Compound	Space group	System	Functional	out-of-plane displacement of outer gallium atoms (positive away from the slab centre) [Å]
(010) VCr2Ga surface	Ama2	outermost layer half a layer of Ga, subsurface VCr	DFT-r2SCAN	-0.06